DFT results

hydrogen interstitial (H_i) in a-In-W-Zn-O with In:W:Zn = 3:1:2, 155-atom sample no. 2 by HSE06 (relaxed in HSE06) + transition-state theory with r²SCAN prefactors (remark: a learned potential made the glass; the activation energy is too high, to judge by measurements on In-Ga-Zn oxides) -> log10 defect diffusivity (cm²/s), 100 °C, E$_{F}$ at conduction band minimum, trapping at q = -1 -22.4, log10 defect diffusivity (cm²/s), 200 °C, E$_{F}$ at conduction band minimum, trapping at q = -1 -17.8, log10 defect diffusivity (cm²/s), 300 °C, E$_{F}$ at conduction band minimum, trapping at q = -1 -14.7, log10 defect diffusivity (cm²/s), 400 °C, E$_{F}$ at conduction band minimum, trapping at q = -1 -12.6
H at an interstitial site in low-density amorphous InGaZnO$_{4}$, ρ = 5.24 g cm⁻³, 168-atom sample no. 1 by r²SCAN + transition-state theory (remark: a learned potential made the glass; the activation energy is too high, to judge by measurements) -> log10 diffusion coefficient (cm²/s) of the defect with charge +1 at T = 100 °C -18.0, log10 diffusion coefficient (cm²/s) of the defect with charge +1 at T = 200 °C -14.6, log10 diffusion coefficient (cm²/s) of the defect with charge +1 at T = 300 °C -12.3, log10 diffusion coefficient (cm²/s) of the defect with charge +1 at T = 400 °C -10.7
H_i defect in amorphous In-W oxide, cation ratio In:W = 5:1, mean over samples by HSE06 + transition-state theory with r²SCAN prefactors (remark: a learned potential made the glass; the activation energy is too high, to judge by measurements on In-Ga-Zn oxides) -> log10 diffusion coefficient (cm²/s) of the defect with charge +1 at T = 100 °C -18.9, log10 diffusion coefficient (cm²/s) of the defect with charge +1 at T = 200 °C -15.2, log10 diffusion coefficient (cm²/s) of the defect with charge +1 at T = 300 °C -12.7, log10 diffusion coefficient (cm²/s) of the defect with charge +1 at T = 400 °C -11.0